Relaxed structures from a DFT study of Mn substituting for Al at the coincidence interface of RuAl(110) with Ta-terminated WC-type TaN(0001)

They can include metastable forms and reference structures, such as a clean host or a free molecule. Learned potentials proposed many of the starting structures, and made any amorphous part.

A periodic cell (Al71MnN60Ru72Ta80, net moment 2.6 μB), relaxed in r2SCAN with the first 64 atoms held:
284
Lattice="5.9655 8.4365 0 -11.931 8.4365 0 0.6049 -0.4314 24.0188" pbc="T T T"
Ru -0.198 3.877 0.05
Ru 2.674 3.873 0.046
Ru -9.371 7.977 0.029
Ru 2.785 8.096 0.05
Ru 5.657 8.091 0.046
Ru -6.388 12.195 0.029
Ru -3.021 3.96 0.136
Ru -6.536 7.944 0.085
Ru -0.039 8.178 0.136
Ru -3.553 12.163 0.085
Al -7.869 5.762 0.229
Al -4.887 9.981 0.229
Al 1.196 1.733 0.281
Al -4.742 5.963 0.293
Al 4.179 5.951 0.281
Al -1.648 6.105 0.28
Al -1.759 10.181 0.293
Al 1.334 10.323 0.28
Al -1.744 1.773 0.514
Al 1.239 5.992 0.514
Al -7.832 10.123 0.498
Al -4.849 14.341 0.498
N -7.121 5.087 20.329
N -4.138 9.305 20.329
N 0.288 2.91 20.411
N 2.993 4.179 20.408
N -2.124 4.574 20.388
N 0.577 5.854 20.417
N -4.454 6.329 20.361
N -9.497 6.762 20.38
N 3.271 7.128 20.411
N -1.829 7.568 20.38
N -6.803 8.029 20.374
N 5.976 8.397 20.408
N 0.858 8.792 20.388
N -9.223 9.69 20.395
N 3.56 10.072 20.417
N -1.472 10.547 20.361
N -6.514 10.981 20.38
N 1.154 11.786 20.38
N -3.82 12.247 20.374
N -6.24 13.908 20.395
Ta -5.48 4.962 21.841
Ta -7.744 6.663 21.811
Ta -5.074 7.925 21.828
Ta -2.498 9.18 21.841
Ta -4.761 10.881 21.811
Ta -2.091 12.143 21.828
Ta -0.699 1.495 21.908
Ta 2.005 2.802 21.868
Ta -3.192 3.158 21.86
Ta -0.463 4.375 21.855
Ta 2.284 5.713 21.908
Ta -2.798 6.119 21.855
Ta 4.987 7.02 21.868
Ta -0.21 7.376 21.86
Ta -10.173 8.265 21.854
Ta 2.52 8.593 21.855
Ta -7.499 9.578 21.879
Ta 0.185 10.337 21.855
Ta -7.19 12.484 21.854
Ta -4.517 13.796 21.879
Ru -2.602 7.623 24.012
Ru 0.381 11.841 24.012
Al -4.738 3.883 2.288
Ru -6.281 5.933 2.282
Ru -3.241 5.974 2.319
Al -10.753 8.018 2.335
Al -4.775 8.024 2.269
Al -1.754 8.101 2.288
Ru -6.262 10.119 2.336
Ru -3.298 10.151 2.282
Ru -0.258 10.192 2.32
Al -7.772 12.237 2.335
Al -1.792 12.242 2.269
Ru -3.279 14.336 2.336
Ru -0.243 1.74 2.41
Al -1.718 3.863 2.39
Al 1.212 3.88 2.357
Ru -0.287 5.99 2.386
Ru 2.74 5.958 2.411
Al -7.815 8.031 2.362
Al 1.265 8.082 2.389
Al 4.194 8.098 2.356
Ru -9.307 10.164 2.391
Ru 2.696 10.208 2.386
Al -4.832 12.25 2.363
Ru -6.325 14.383 2.391
Al -7.747 5.934 4.449
Al -4.765 5.946 4.431
Ru -9.259 8.046 4.436
Ru -6.25 8.04 4.41
Ru -3.268 8.055 4.41
Al -4.764 10.152 4.448
Al -1.782 10.165 4.433
Ru -6.276 12.262 4.438
Ru -3.267 12.26 4.414
Ru -0.286 12.274 4.412
Al -1.772 1.747 4.514
Al 1.194 1.74 4.539
Ru 2.694 3.842 4.462
Ru -3.267 3.853 4.452
Ru -0.285 3.861 4.481
Al -1.781 5.963 4.503
Al 1.21 5.965 4.513
Al 4.177 5.957 4.54
Ru -0.284 8.072 4.452
Ru 2.698 8.079 4.481
Ru 5.677 8.062 4.46
Al -7.75 10.151 4.464
Al 1.202 10.181 4.503
Al -4.768 14.37 4.463
Al -7.749 8.047 6.489
Al -4.763 8.043 6.522
Al -1.784 8.045 6.549
Al -4.767 12.265 6.491
Al -1.782 12.261 6.528
Ru -0.293 1.751 6.623
Al -4.767 3.827 6.55
Al -1.785 3.853 6.604
Al 1.205 3.854 6.57
Ru -6.262 5.935 6.555
Ru -3.283 5.938 6.588
Ru -0.284 5.96 6.625
Ru 2.688 5.969 6.623
Al -10.719 8.072 6.552
Al 1.199 8.071 6.604
Al 4.188 8.073 6.57
Ru -3.28 10.149 6.554
Ru -9.215 10.174 6.587
Ru -6.255 10.151 6.568
Ru -0.299 10.156 6.589
Ru 2.699 10.179 6.625
Al -7.736 12.29 6.556
Ru -6.232 14.397 6.585
Ru -3.272 14.379 6.568
Al -4.837 5.921 8.643
Ru -6.334 8.046 8.632
Al -1.853 10.136 8.646
Ru -6.199 12.279 8.637
Ru -3.331 12.261 8.623
Al 1.275 1.749 8.663
Ru -3.299 3.832 8.742
Ru -0.26 3.87 8.728
Ru 2.697 3.881 8.674
Al -7.757 5.898 8.678
Al -1.795 5.919 8.747
Al 4.254 5.973 8.664
Ru -3.286 8.006 8.671
Ru -9.151 8.055 8.656
Ru -0.32 8.05 8.74
Ru 2.727 8.09 8.727
Ru 5.693 8.097 8.671
Al -4.779 10.122 8.672
Al 1.191 10.133 8.747
Al -7.723 10.206 8.694
Ru -0.291 12.221 8.675
Al -4.736 14.422 8.686
Al -1.757 1.775 8.762
Al 1.222 5.997 8.763
Al -4.855 8.016 10.515
Al -10.671 8.103 10.534
Al -1.858 12.221 10.513
Al -7.706 12.328 10.533
Al -1.767 3.865 10.744
Al 1.217 8.08 10.74
Al -4.745 12.281 10.741
Al -4.871 3.638 10.788
Al 1.334 4.011 10.772
Al -1.907 7.869 10.784
Mn -7.712 8.06 10.842
Al 4.333 8.218 10.768
Ru -0.031 1.865 10.915
Ru -3.558 5.841 10.923
Ru 2.95 6.084 10.918
Ru -0.57 10.05 10.928
Ru -6.385 5.846 10.975
Ru -0.228 5.951 11.04
Ru -3.401 10.081 10.985
Ru -9.131 10.191 10.979
Ru -6.273 10.213 10.969
Ru 2.765 10.159 11.042
Ru -6.149 14.421 10.989
Ru -3.265 14.425 10.97
Ta -5.121 7.891 13.147
Ta -2.134 12.115 13.147
Ta -0.803 1.467 13.209
Ta 1.927 2.691 13.206
Ta -3.092 3.266 13.21
Ta -0.412 4.421 13.205
Ta -5.37 4.972 13.217
Ta 2.178 5.684 13.21
Ta -2.688 6.224 13.202
Ta -7.797 6.595 13.188
Ta 4.905 6.909 13.209
Ta -0.11 7.482 13.209
Ta -10.248 8.253 13.151
Ta 2.57 8.641 13.204
Ta -2.378 9.187 13.218
Ta -7.549 9.554 13.185
Ta 0.294 10.445 13.206
Ta -4.814 10.802 13.177
Ta -7.264 12.467 13.152
Ta -4.555 13.778 13.176
N -7.111 5.078 14.647
N -6.843 8.013 14.644
N -4.131 9.293 14.646
N -6.549 10.94 14.639
N -3.855 12.231 14.636
N -6.274 13.886 14.647
N -3.569 15.156 14.643
N 0.26 2.882 14.678
N -4.737 3.39 14.708
N 2.962 4.168 14.651
N -2.07 4.628 14.689
N 0.555 5.869 14.683
N -4.419 6.341 14.651
N 3.243 7.1 14.678
N -1.754 7.607 14.706
N 5.944 8.387 14.652
N 0.912 8.847 14.689
N -9.255 9.669 14.652
N 3.538 10.088 14.681
N -1.436 10.556 14.653
Ta -0.707 1.501 16.098
Ta 1.979 2.775 16.087
Ta -3.072 3.216 16.1
Ta -0.401 4.461 16.099
Ta -5.445 4.925 16.085
Ta 2.275 5.719 16.098
Ta -2.763 6.182 16.091
Ta -7.838 6.608 16.067
Ta 4.962 6.993 16.087
Ta -0.09 7.434 16.1
Ta -5.145 7.88 16.055
Ta -10.245 8.265 16.064
Ta 2.582 8.679 16.099
Ta -2.463 9.143 16.084
Ta -7.549 9.546 16.072
Ta 0.22 10.401 16.092
Ta -4.854 10.826 16.063
Ta -2.163 12.098 16.054
Ta -7.261 12.483 16.063
Ta -4.566 13.763 16.07
N 0.293 2.91 17.541
N 2.985 4.185 17.533
N -2.085 4.613 17.536
N -7.142 5.06 17.503
N 0.596 5.867 17.542
N -4.458 6.329 17.514
N 3.276 7.128 17.541
N -1.78 7.578 17.53
N -6.839 8.017 17.507
N 5.967 8.404 17.533
N 0.898 8.831 17.536
N -4.16 9.279 17.503
N -9.238 9.677 17.522
N 3.579 10.085 17.542
N -1.476 10.547 17.514
N -6.553 10.956 17.511
N 1.202 11.797 17.53
N -3.857 12.235 17.505
N -6.255 13.895 17.521
N -3.571 15.174 17.512
Ta -7.832 6.616 18.94
Ta -5.145 7.881 18.942
Ta -4.849 10.834 18.939
Ta -2.163 12.099 18.942
Ta -0.702 1.505 18.996
Ta 1.991 2.781 18.976
Ta -3.089 3.194 18.977
Ta -0.406 4.459 18.982
Ta -5.452 4.919 18.953
Ta 2.281 5.724 18.996
Ta -2.78 6.162 18.965
Ta 4.974 7 18.976
Ta -0.106 7.412 18.976
Ta -10.229 8.283 18.964
Ta 2.577 8.678 18.982
Ta -2.469 9.137 18.953
Ta -7.535 9.562 18.968
Ta 0.202 10.38 18.965
Ta -7.246 12.501 18.964
Ta -4.552 13.78 18.968

A periodic cell (Al71MnN60Ru72Ta80, net moment 2.2 μB), relaxed in r2SCAN with the first 64 atoms held:
284
Lattice="5.9655 8.4365 0 -11.931 8.4365 0 0.6049 -0.4314 24.0188" pbc="T T T"
Ru -0.198 3.877 0.05
Ru 2.674 3.873 0.046
Ru -9.371 7.977 0.029
Ru 2.785 8.096 0.05
Ru 5.657 8.091 0.046
Ru -6.388 12.195 0.029
Ru -3.021 3.96 0.136
Ru -6.536 7.944 0.085
Ru -0.039 8.178 0.136
Ru -3.553 12.163 0.085
Al -7.869 5.762 0.229
Al -4.887 9.981 0.229
Al 1.196 1.733 0.281
Al -4.742 5.963 0.293
Al 4.179 5.951 0.281
Al -1.648 6.105 0.28
Al -1.759 10.181 0.293
Al 1.334 10.323 0.28
Al -1.744 1.773 0.514
Al 1.239 5.992 0.514
Al -7.832 10.123 0.498
Al -4.849 14.341 0.498
N -7.121 5.087 20.329
N -4.138 9.305 20.329
N 0.288 2.91 20.411
N 2.993 4.179 20.408
N -2.124 4.574 20.388
N 0.577 5.854 20.417
N -4.454 6.329 20.361
N -9.497 6.762 20.38
N 3.271 7.128 20.411
N -1.829 7.568 20.38
N -6.803 8.029 20.374
N 5.976 8.397 20.408
N 0.858 8.792 20.388
N -9.223 9.69 20.395
N 3.56 10.072 20.417
N -1.472 10.547 20.361
N -6.514 10.981 20.38
N 1.154 11.786 20.38
N -3.82 12.247 20.374
N -6.24 13.908 20.395
Ta -5.48 4.962 21.841
Ta -7.744 6.663 21.811
Ta -5.074 7.925 21.828
Ta -2.498 9.18 21.841
Ta -4.761 10.881 21.811
Ta -2.091 12.143 21.828
Ta -0.699 1.495 21.908
Ta 2.005 2.802 21.868
Ta -3.192 3.158 21.86
Ta -0.463 4.375 21.855
Ta 2.284 5.713 21.908
Ta -2.798 6.119 21.855
Ta 4.987 7.02 21.868
Ta -0.21 7.376 21.86
Ta -10.173 8.265 21.854
Ta 2.52 8.593 21.855
Ta -7.499 9.578 21.879
Ta 0.185 10.337 21.855
Ta -7.19 12.484 21.854
Ta -4.517 13.796 21.879
Ru -2.602 7.623 24.012
Ru 0.381 11.841 24.012
Al -4.739 3.883 2.289
Ru -6.285 5.934 2.278
Ru -3.242 5.975 2.319
Al -10.756 8.019 2.333
Al -4.775 8.024 2.269
Al -1.757 8.101 2.293
Ru -6.264 10.119 2.336
Ru -3.299 10.152 2.283
Ru -0.26 10.192 2.321
Al -7.773 12.237 2.334
Al -1.793 12.241 2.269
Ru -3.281 14.336 2.336
Ru -0.244 1.742 2.411
Al -1.72 3.863 2.394
Al 1.211 3.881 2.357
Ru -0.288 5.99 2.385
Ru 2.741 5.96 2.407
Al -7.817 8.031 2.361
Al 1.262 8.082 2.391
Al 4.193 8.101 2.357
Ru -9.308 10.164 2.391
Ru 2.694 10.21 2.386
Al -4.834 12.25 2.361
Ru -6.326 14.383 2.391
Al -7.749 5.935 4.449
Al -4.779 5.946 4.418
Ru -9.263 8.048 4.435
Ru -6.252 8.042 4.41
Ru -3.274 8.05 4.417
Al -4.766 10.152 4.447
Al -1.784 10.161 4.433
Ru -6.279 12.266 4.436
Ru -3.269 12.258 4.412
Ru -0.291 12.272 4.412
Al 1.189 1.743 4.539
Al -1.775 1.751 4.513
Ru 2.693 3.843 4.46
Ru -3.271 3.861 4.456
Ru -0.286 3.869 4.486
Al -1.782 5.965 4.504
Al 1.218 5.967 4.501
Al 4.172 5.96 4.539
Ru -0.286 8.066 4.458
Ru 2.696 8.083 4.481
Ru 5.675 8.064 4.461
Al -7.752 10.152 4.461
Al 1.2 10.183 4.505
Al -4.769 14.37 4.463
Al -4.769 3.829 6.549
Al -7.75 8.047 6.488
Al -4.771 8.043 6.527
Al -4.768 12.266 6.489
Al -1.785 12.261 6.528
Ru -0.297 1.759 6.627
Al -1.788 3.859 6.606
Al 1.202 3.856 6.569
Ru -6.259 5.931 6.552
Ru -3.28 5.94 6.599
Ru -0.295 5.963 6.646
Ru 2.677 5.971 6.621
Al -1.786 8.045 6.554
Al -10.724 8.074 6.553
Al 1.197 8.075 6.604
Al 4.181 8.076 6.57
Ru -3.286 10.146 6.555
Ru -9.218 10.179 6.58
Ru -6.26 10.157 6.562
Ru -0.302 10.155 6.593
Ru 2.696 10.186 6.63
Al -7.742 12.293 6.554
Ru -6.238 14.399 6.582
Ru -3.274 14.375 6.564
Al -4.832 5.924 8.648
Ru -9.182 8.052 8.63
Ru -6.315 8.05 8.624
Al -1.857 10.145 8.645
Ru -6.208 12.279 8.63
Ru -3.333 12.267 8.623
Al 1.277 1.737 8.663
Ru -3.298 3.839 8.736
Ru -0.265 3.874 8.722
Ru 2.689 3.879 8.671
Al -7.758 5.904 8.672
Mn -1.796 5.921 8.743
Al 4.246 5.972 8.662
Ru -3.279 8.009 8.667
Ru -0.327 8.052 8.739
Ru 2.716 8.093 8.727
Ru 5.677 8.096 8.67
Al -4.788 10.137 8.674
Al -7.73 10.204 8.687
Ru -0.291 12.226 8.671
Al -4.747 14.42 8.688
Al -1.762 1.776 8.765
Al 1.215 5.999 8.769
Al 1.187 10.138 8.75
Al -4.844 8.017 10.514
Al -10.686 8.1 10.53
Al -1.859 12.233 10.512
Al -7.707 12.321 10.53
Al -1.771 3.875 10.74
Al -7.738 8.059 10.742
Al 1.216 8.081 10.743
Al -4.757 12.279 10.741
Al -4.886 3.653 10.788
Al 1.338 3.999 10.771
Al -1.903 7.859 10.782
Al 4.319 8.219 10.77
Ru -0.039 1.861 10.911
Ru -3.551 5.842 10.923
Ru 2.944 6.078 10.917
Ru -0.572 10.056 10.925
Ru -6.38 5.863 10.991
Ru -0.223 5.946 11.031
Ru -3.401 10.081 10.985
Ru -9.143 10.199 10.99
Ru -6.267 10.201 10.98
Ru 2.756 10.167 11.039
Ru -6.16 14.42 10.99
Ru -3.282 14.416 10.98
Ta -2.126 12.111 13.149
Ta -0.804 1.469 13.209
Ta 1.922 2.692 13.209
Ta -3.092 3.264 13.21
Ta -0.411 4.425 13.203
Ta -5.36 4.969 13.224
Ta 2.18 5.686 13.212
Ta -2.687 6.224 13.207
Ta -7.787 6.587 13.181
Ta 4.904 6.91 13.209
Ta -0.108 7.481 13.209
Ta -5.111 7.893 13.15
Ta -10.247 8.252 13.151
Ta 2.571 8.642 13.205
Ta -2.373 9.188 13.218
Ta -7.543 9.56 13.177
Ta 0.299 10.44 13.206
Ta -4.803 10.805 13.179
Ta -7.263 12.47 13.151
Ta -4.56 13.779 13.176
N -7.109 5.08 14.648
N -6.834 8.013 14.638
N -4.126 9.298 14.646
N -9.256 9.667 14.647
N -6.55 10.938 14.638
N -3.851 12.231 14.637
N -6.273 13.885 14.647
N -3.567 15.157 14.638
N 0.26 2.882 14.679
N -4.735 3.389 14.709
N 2.963 4.168 14.652
N -2.069 4.628 14.689
N 0.556 5.869 14.683
N -4.416 6.339 14.655
N 3.243 7.1 14.679
N -1.752 7.607 14.708
N 5.945 8.387 14.651
N 0.914 8.846 14.691
N 3.538 10.087 14.682
N -1.432 10.557 14.654
Ta -0.707 1.501 16.098
Ta 1.98 2.775 16.087
Ta -3.071 3.215 16.101
Ta -0.4 4.461 16.099
Ta -5.444 4.925 16.087
Ta 2.276 5.719 16.099
Ta -2.761 6.182 16.093
Ta -7.837 6.609 16.064
Ta 4.963 6.993 16.087
Ta -0.088 7.434 16.101
Ta -5.144 7.881 16.055
Ta -10.243 8.265 16.063
Ta 2.583 8.679 16.1
Ta -2.461 9.143 16.085
Ta -7.548 9.545 16.069
Ta 0.221 10.4 16.093
Ta -4.853 10.827 16.063
Ta -2.161 12.099 16.054
Ta -7.26 12.483 16.063
Ta -4.565 13.763 16.069
N 0.294 2.91 17.541
N 2.985 4.185 17.533
N -2.084 4.612 17.537
N -7.142 5.061 17.504
N 0.597 5.867 17.542
N -4.457 6.329 17.515
N 3.277 7.128 17.541
N -1.78 7.579 17.53
N -6.838 8.017 17.505
N 5.968 8.403 17.532
N 0.899 8.831 17.537
N -4.159 9.279 17.503
N -9.237 9.676 17.521
N 3.58 10.085 17.542
N -1.474 10.547 17.514
N -6.552 10.956 17.51
N 1.203 11.797 17.531
N -3.856 12.235 17.505
N -6.254 13.894 17.521
N -3.569 15.174 17.51
Ta -7.831 6.616 18.939
Ta -5.145 7.881 18.942
Ta -4.849 10.834 18.939
Ta -2.162 12.099 18.942
Ta -0.701 1.505 18.996
Ta 1.992 2.781 18.976
Ta -3.088 3.194 18.977
Ta -0.405 4.459 18.982
Ta -5.451 4.919 18.954
Ta 2.281 5.724 18.996
Ta -2.78 6.162 18.966
Ta 4.975 6.999 18.976
Ta -0.106 7.412 18.977
Ta -10.229 8.283 18.964
Ta 2.577 8.678 18.982
Ta -2.469 9.137 18.953
Ta -7.535 9.562 18.968
Ta 0.203 10.38 18.966
Ta -7.246 12.501 18.964
Ta -4.552 13.78 18.967

A periodic cell (Al71MnN60Ru72Ta80, net moment 2.1 μB), relaxed in r2SCAN with the first 64 atoms held:
284
Lattice="5.9655 8.4365 0 -11.931 8.4365 0 0.6049 -0.4314 24.0188" pbc="T T T"
Ru -0.198 3.877 0.05
Ru 2.674 3.873 0.046
Ru -9.371 7.977 0.029
Ru 2.785 8.096 0.05
Ru 5.657 8.091 0.046
Ru -6.388 12.195 0.029
Ru -3.021 3.96 0.136
Ru -6.536 7.944 0.085
Ru -0.039 8.178 0.136
Ru -3.553 12.163 0.085
Al -7.869 5.762 0.229
Al -4.887 9.981 0.229
Al 1.196 1.733 0.281
Al -4.742 5.963 0.293
Al 4.179 5.951 0.281
Al -1.648 6.105 0.28
Al -1.759 10.181 0.293
Al 1.334 10.323 0.28
Al -1.744 1.773 0.514
Al 1.239 5.992 0.514
Al -7.832 10.123 0.498
Al -4.849 14.341 0.498
N -7.121 5.087 20.329
N -4.138 9.305 20.329
N 0.288 2.91 20.411
N 2.993 4.179 20.408
N -2.124 4.574 20.388
N 0.577 5.854 20.417
N -4.454 6.329 20.361
N -9.497 6.762 20.38
N 3.271 7.128 20.411
N -1.829 7.568 20.38
N -6.803 8.029 20.374
N 5.976 8.397 20.408
N 0.858 8.792 20.388
N -9.223 9.69 20.395
N 3.56 10.072 20.417
N -1.472 10.547 20.361
N -6.514 10.981 20.38
N 1.154 11.786 20.38
N -3.82 12.247 20.374
N -6.24 13.908 20.395
Ta -5.48 4.962 21.841
Ta -7.744 6.663 21.811
Ta -5.074 7.925 21.828
Ta -2.498 9.18 21.841
Ta -4.761 10.881 21.811
Ta -2.091 12.143 21.828
Ta -0.699 1.495 21.908
Ta 2.005 2.802 21.868
Ta -3.192 3.158 21.86
Ta -0.463 4.375 21.855
Ta 2.284 5.713 21.908
Ta -2.798 6.119 21.855
Ta 4.987 7.02 21.868
Ta -0.21 7.376 21.86
Ta -10.173 8.265 21.854
Ta 2.52 8.593 21.855
Ta -7.499 9.578 21.879
Ta 0.185 10.337 21.855
Ta -7.19 12.484 21.854
Ta -4.517 13.796 21.879
Ru -2.602 7.623 24.012
Ru 0.381 11.841 24.012
Al -4.74 3.881 2.29
Ru -6.281 5.934 2.283
Ru -3.243 5.973 2.321
Al -10.757 8.019 2.335
Al -4.776 8.024 2.268
Al -1.756 8.099 2.29
Ru -6.263 10.117 2.336
Ru -3.299 10.151 2.282
Ru -0.262 10.191 2.315
Al -7.773 12.237 2.333
Al -1.792 12.242 2.269
Ru -3.281 14.335 2.336
Ru -0.246 1.74 2.41
Al -1.721 3.863 2.394
Al 1.21 3.879 2.358
Ru -0.289 5.988 2.387
Ru 2.739 5.959 2.411
Al -7.817 8.03 2.361
Al 1.263 8.081 2.391
Al 4.193 8.098 2.36
Ru -9.306 10.164 2.387
Ru 2.695 10.207 2.385
Al -4.834 12.249 2.361
Ru -6.326 14.383 2.392
Al -7.75 5.933 4.448
Al -4.764 5.944 4.434
Ru -9.262 8.043 4.436
Ru -6.251 8.038 4.41
Ru -3.27 8.054 4.412
Al -4.767 10.151 4.448
Al -1.782 10.164 4.433
Ru -6.28 12.264 4.436
Ru -3.27 12.257 4.41
Ru -0.289 12.275 4.412
Al -1.777 1.746 4.513
Al 1.203 1.74 4.524
Ru -3.272 3.846 4.458
Ru 2.694 3.846 4.46
Ru -0.286 3.854 4.486
Al -1.783 5.959 4.505
Al 1.207 5.964 4.516
Al 4.173 5.962 4.54
Ru -0.287 8.067 4.454
Ru 2.692 8.084 4.487
Ru 5.675 8.067 4.465
Al -7.753 10.149 4.462
Al 1.187 10.181 4.489
Al -4.771 14.369 4.463
Al -7.751 8.047 6.488
Al -4.769 8.041 6.527
Al -4.768 12.266 6.489
Al -1.786 12.259 6.527
Ru -0.3 1.752 6.625
Al -4.769 3.827 6.551
Al -1.789 3.848 6.607
Al 1.203 3.854 6.569
Ru -6.266 5.93 6.551
Ru -3.286 5.935 6.596
Ru -0.288 5.955 6.632
Ru 2.685 5.975 6.628
Al -1.783 8.045 6.552
Al -10.724 8.072 6.555
Al 1.193 8.071 6.608
Al 4.184 8.079 6.576
Ru -3.282 10.147 6.552
Ru -9.225 10.177 6.58
Ru -6.26 10.155 6.564
Ru -0.296 10.158 6.588
Ru 2.7 10.18 6.64
Al -7.743 12.29 6.555
Ru -6.236 14.4 6.586
Ru -3.276 14.373 6.563
Al -4.847 5.931 8.648
Ru -6.323 8.049 8.624
Ru -9.19 8.051 8.629
Al -1.853 10.137 8.645
Ru -6.207 12.27 8.629
Ru -3.333 12.259 8.623
Al 1.258 1.749 8.663
Ru -3.299 3.828 8.74
Ru -0.27 3.864 8.72
Ru 2.689 3.878 8.672
Al -7.762 5.902 8.672
Al 4.251 5.966 8.665
Ru -3.279 8.007 8.67
Ru -0.317 8.05 8.746
Ru 2.725 8.091 8.728
Ru 5.676 8.098 8.67
Al -4.78 10.121 8.673
Al -7.734 10.201 8.687
Ru -0.293 12.225 8.67
Al -4.74 14.407 8.688
Mn -1.765 1.774 8.754
Al -1.797 5.919 8.754
Al 1.217 5.993 8.767
Al 1.193 10.135 8.753
Al -4.845 8.014 10.513
Al -10.685 8.096 10.53
Al -1.86 12.232 10.512
Al -7.706 12.318 10.529
Al -1.762 3.853 10.742
Al -7.744 8.059 10.741
Al 1.216 8.082 10.747
Al -4.759 12.275 10.741
Al -4.888 3.654 10.788
Al 1.33 3.995 10.769
Al -1.905 7.87 10.788
Al 4.316 8.223 10.765
Ru -0.047 1.849 10.907
Ru -3.554 5.839 10.926
Ru 2.942 6.077 10.911
Ru -0.574 10.06 10.93
Ru -6.385 5.864 10.99
Ru -0.224 5.946 11.04
Ru -3.403 10.08 10.99
Ru -9.15 10.202 10.991
Ru -6.271 10.197 10.98
Ru 2.751 10.169 11.03
Ru -6.159 14.417 10.986
Ru -3.284 14.413 10.979
Ta -5.108 7.894 13.149
Ta -2.127 12.115 13.149
Ta -0.799 1.468 13.21
Ta 1.924 2.696 13.212
Ta -3.091 3.262 13.208
Ta -0.412 4.426 13.205
Ta -5.355 4.971 13.222
Ta 2.178 5.688 13.209
Ta -2.683 6.225 13.207
Ta -7.787 6.587 13.181
Ta 4.904 6.912 13.205
Ta -0.109 7.483 13.212
Ta -10.248 8.256 13.151
Ta 2.572 8.644 13.204
Ta -2.374 9.19 13.222
Ta -7.543 9.562 13.176
Ta 0.298 10.442 13.208
Ta -4.803 10.805 13.181
Ta -7.263 12.472 13.151
Ta -4.56 13.779 13.176
N -7.108 5.081 14.647
N -6.834 8.014 14.637
N -4.125 9.299 14.647
N -9.256 9.668 14.648
N -6.55 10.939 14.637
N -3.851 12.232 14.637
N -6.274 13.886 14.646
N -3.568 15.158 14.637
N 0.261 2.884 14.68
N -4.734 3.39 14.708
N 2.963 4.17 14.652
N -2.069 4.629 14.69
N 0.556 5.87 14.683
N -4.414 6.34 14.655
N 3.243 7.1 14.678
N -1.753 7.609 14.71
N 5.946 8.388 14.652
N 0.915 8.848 14.69
N 3.539 10.088 14.682
N -1.432 10.559 14.655
Ta -0.706 1.502 16.098
Ta 1.98 2.776 16.088
Ta -3.07 3.216 16.101
Ta -0.4 4.461 16.1
Ta -5.443 4.926 16.086
Ta 2.277 5.72 16.098
Ta -2.761 6.183 16.093
Ta -7.836 6.609 16.064
Ta 4.963 6.994 16.086
Ta -0.088 7.435 16.101
Ta -5.144 7.881 16.055
Ta -10.243 8.265 16.062
Ta 2.584 8.68 16.099
Ta -2.461 9.145 16.086
Ta -7.548 9.546 16.069
Ta 0.222 10.401 16.093
Ta -4.854 10.828 16.064
Ta -2.161 12.1 16.055
Ta -7.26 12.484 16.062
Ta -4.565 13.764 16.068
N 0.294 2.91 17.541
N 2.986 4.186 17.533
N -2.084 4.613 17.537
N -7.141 5.062 17.503
N 0.597 5.868 17.543
N -4.457 6.33 17.515
N 3.277 7.129 17.541
N -1.779 7.579 17.531
N -6.838 8.018 17.505
N 5.968 8.404 17.532
N 0.899 8.831 17.537
N -4.159 9.28 17.504
N -9.237 9.677 17.521
N 3.58 10.086 17.542
N -1.474 10.548 17.515
N -6.552 10.956 17.51
N 1.204 11.797 17.531
N -3.856 12.236 17.505
N -6.254 13.895 17.521
N -3.569 15.175 17.51
Ta -7.831 6.616 18.939
Ta -5.145 7.881 18.942
Ta -4.849 10.834 18.939
Ta -2.162 12.099 18.942
Ta -0.701 1.506 18.996
Ta 1.992 2.782 18.976
Ta -3.088 3.194 18.977
Ta -0.405 4.46 18.982
Ta -5.451 4.919 18.953
Ta 2.282 5.724 18.996
Ta -2.78 6.162 18.966
Ta 4.975 7 18.975
Ta -0.106 7.413 18.977
Ta -10.229 8.283 18.964
Ta 2.578 8.678 18.982
Ta -2.469 9.137 18.953
Ta -7.535 9.562 18.968
Ta 0.203 10.381 18.966
Ta -7.246 12.502 18.964
Ta -4.552 13.78 18.967
